| formula | system | functional | remark | result |
|---|---|---|---|---|
| SiO2 in the amorphous state | reaction Si-O + H2O → Si-OH + H-O of one molecule with one Si-O bond, at the bond with the lowest transition state found | PBE0-D3(BJ) on r²SCAN+rVV10 geometries | barely checked against measurements; a learned potential made the glass; probably about 0.2 eV too low, to judge by coupled cluster on molecules; the attacked bond doesn't fully break | barrier to reaction from the molecule's energetically most favourable state beside the bond 0.80 eV |
| gaseous tin tetrafluoride (SnF4) | Sn atom (bonded to 4 F), isolated molecule | RPBE ΔSCF on r²SCAN+rVV10 geometries | its calibration, in a metal, may not carry over | EB(Sn 3d5/2) (E_vac = 0, calibrated to one experimental line) 495.76 eV |
| electron-impact dissociative attachment of BiOF gas forming BiO and F⁻ | - | B2GP-PLYP-D3(BJ)//ωB97X-D3(BJ) | not checked against measurements | thermochemical threshold Eth(0 K) 0.52 eV |
| amorphous In-Zn mixed oxide with a molar In-to-Zn ratio of 1:5 | Zn atom (bonded to 4 O; 3.25 Å from the defect) at interstitial H (charge -1; as H on metal; nearest metals Zn at 1.6 Å, Zn at 1.7 Å, Zn at 2.4 Å, Zn at 2.6 Å and Zn at 3.1 Å) | HSE06 on r²SCAN geometries | such values missed their lab check; a learned potential made the glass; usually not the lowest form at this charge | ⁶⁷Zn quadrupolar coupling constant C_Q 16.7 MHz |